Simulation summary

formula  symmetry  system  theory  τ_4ph⁻¹/τ_tot⁻¹ of heat-carrying modes (300 K, BTE, PBEsol) [%]  mean free path at which the normalised cumulative κph reaches 0.5 at 300 K in PBEsol BTE calculations [nm]
Hg2Ni3TeO8  P4_332  temperature: 300  PBEsol  10.5  9.2
Y2Mo3O12  C2/c  temperature: 300  PBEsol  8.9  9.2